{"compound": "Cs₂AgTlCl₆", "space_group": "P4/mmm, #123", "method": "SevenNet-0 (machine-learned potential)", "lowest zone-centre optic mode frequency (negative when imaginary) [1/cm]": 21.85}
{"compound": "CdZnTe₂", "space_group": "P3m1, #156", "system": "uniaxially strained by -2% along [112̄0]", "method": "DFT (PBE)", "lowest zone-centre optic mode frequency (negative when imaginary) [1/cm]": 30.57}
{"compound": "ZnSiN₂", "space_group": "R3m, #160", "method": "PET-OMat-S (machine-learned potential)", "lowest zone-centre optic mode frequency (negative when imaginary) [1/cm]": 176.4}
{"compound": "In₄P₂AsSb", "space_group": "P4̄m2, #115", "system": "at 2 GPa", "method": "GFN1-xTB (tight binding)", "lowest zone-centre optic mode frequency (negative when imaginary) [1/cm]": -32.98}
{"compound": "CdHgSn2S4", "space_group": "P3m1", "method": "PET-OMat-S (machine-learned potential)", "remark": "doubtful: it relaxed to a cell whose proportions differ from the given one's by over 8%", "lowest zone-centre optic mode frequency (negative when imaginary) [1/cm]": 21.93}
{"compound": "HfZrTi₂S₈", "space_group": "Pmm2, #25", "method": "MACE-MPA-0 (machine-learned potential)", "lowest zone-centre optic mode frequency (negative when imaginary) [1/cm]": -127.1}
{"compound": "La₂Y₂Al₂O₉", "space_group": "P3m1, #156", "method": "MACE-MPA-0 (machine-learned potential)", "lowest zone-centre optic mode frequency (negative when imaginary) [1/cm]": -139.9}
{"compound": "CuSnO3", "space_group": "C2/m", "method": "SevenNet-l3i5 (machine-learned potential)", "lowest zone-centre optic mode frequency (negative when imaginary) [1/cm]": 78.78}